Simulation summary

- interstitial O near the interface of HfO2/SiO2 on Si(001), 0.9 Å into the amorphous HfO2 from interface 2, the first interface of SiO2 with HfO2, bonded to 1 Hf + 1 O + 1 Si at charge 0, bonded to 1 Hf + 2 Si at charge -2: HSE06 (remark: one site in one model) total spin magnetization in charge state 0 0.00 μ_B, nearest-neighbor distance of the O atom, to O, charge state 0 1.421 Å, q_IAO(O), charge state 0 -0.45 e
- aqueous conversion of [Co(C2O4)2(H2O)2]⁻ (octahedral, singlet, ligand bound by 4 carboxyl O) to [Co(C2O4)2(H2O)2]⁻ (octahedral, quintet, ligand bound by 4 carboxyl O), ligand, in any protonation state: oxalate: LC-ωPBE-D3(BJ)/SMD//B3LYP-D4 with no outer waters (remark: not checked against measurements) standard Gibbs energy change at 25 °C 62.1 kJ mol⁻¹
- polar orthorhombic (Pca21) HfO2 with Sc on 6.25% of the cation sites and compensating vacancies on 1.56% of the O sites, clamped to the polar phase's (111) plane at +1% biaxial strain, in its own lowest orientation, one quasi-random Hf30Sc2O63 cell: r2SCAN+rVV10 (remark: not checked against measurements) relative energy (polar Pca2_1 film = 0) 0.0 meV per formula unit
- bilayer of ZrSSe (S-Zr-Se from the bottom) in AbC BcA stacking, stacking listed bottom to top, anions in uppercase: optB86b-vdW (remark: not checked against measurements) valence-band maximum (VBM) vs. vacuum above the slab -5.961 eV, CB edge position vs. top vacuum level -5.480 eV
- La/P-substituted TiO2 with the α-PbO2 crystal structure (1 Ti-site La and 1 Ti-site P per 16 f.u.), energetically preferred among sampled configurations, mechanically free: LDA (remark: the same calculation in r2SCAN+rVV10 missed its lab check; the rutile cell is partly reconstructed; the rutile cell can't hold a distortion that may lower it; the α-PbO2-type cell is partly reconstructed; these methods wrongly put other TiO2 phases below rutile; the α-PbO2-type cell's phonons weren't tested) energy relative to rutile -68.9 meV per formula unit
- bare Rh(111), Cl atom (bonded to W, and to 2 Rh of the surface; one of 2 alike) of intact adsorbed WCl6, coverage 1.01 per nm²: PBEsol ΔSCF on r2SCAN+rVV10 geometries (remark: not checked against measurements; at best metastable, as a reacted form is lower) Cl 2p3/2 BE shift (after adding the work function of the surface without adsorbates, reference: Cl attached to W in WCl6 vapor) -1.23 eV
- hydroxylated (101) face of α-cristobalite SiO2 with 4.9 OH nm⁻² present as single silanols, band of the C-C stretch of CH bonded to two C and Hf (mixed with the bend of CH bonded to two C and Hf; the higher in wavenumber of 2 such; 4 modes per cell) at the reacting site before the step O-Hf(C5H5)2Cl* + H2O → O-Hf(C5H5)2(OH)* + HCl (earlier: HfCp2Cl2 binds at O-H and loses Cl as HCl), simulation cell of 1.6 nm²: r2SCAN+rVV10 (remark: such values missed their lab check in r2SCAN+rVV10) minimum harmonic wavenumber among the band's modes 1391 1/cm, maximum harmonic wavenumber among the band's modes 1401 1/cm
- gaseous SiH(NH2)3, name: triaminosilane: binary-encounter-Bethe (BEB) theory on G0W0 levels//ωB97X-D3(BJ) (remark: not checked against measurements) rate coefficient for ionization by electron impact (Maxwell–Boltzmann distribution, k_BT_e = 2 eV) 3.5e-16 m³/s, rate coefficient for ionization by electron impact (Maxwell–Boltzmann distribution, k_BT_e = 3 eV) 2.7e-15 m³/s, rate coefficient for ionization by electron impact (Maxwell–Boltzmann distribution, k_BT_e = 5 eV) 1.7e-14 m³/s, rate coefficient for ionization by electron impact (Maxwell–Boltzmann distribution, k_BT_e = 10 eV) 8.5e-14 m³/s
- a 3-atom Zn cluster on Cu(100), unreacted with the surface: RPBE (remark: the same calculation in r2SCAN+rVV10 missed its lab check) heaped or upright form energy, taken relative to the flat-lying form 0.74 eV
- gaseous W(CO)3(NMe3), name: tricarbonyl(trimethylamine)tungsten: ωB97M-V//ωB97X-D3(BJ) (remark: not checked against measurements) adiabatic ionization energy (AIE) 6.56 eV
- short-circuited W(110)/Pca2_1-HfO2(001)/W(110) heterostructure, 8 cation planes thick, bcc W strained to fit the film, abrupt single-domain model, polarization counted from cubic fluorite, with 1 O removed for each outermost cation at its top interface: r2SCAN+rVV10 (remark: not checked against measurements; such voltages were far off in lab checks, mostly with the wrong sign) V_built-in (top-electrode minus bottom-electrode electron barrier, zero electric displacement) -0.83 V
- polar Pca2₁ HfO2 with cation-site fractions of 6.25% Al and 6.25% Nb, (001) epitaxial film, biaxial strain of 0%, alloy modelled by one Hf28Al2Nb2O64 SQS, spatially uniform switching by oxygen transit through the metal planes, via Pbcm: PBEsol (remark: the same calculation in r2SCAN+rVV10 missed its lab check; real films switch at far lower fields) theoretical intrinsic coercivity from the steepest slope of the polarization-reversal path, forward 16.4 MV/cm, Ec (intrinsic, max. path slope, backward) 15.4 MV/cm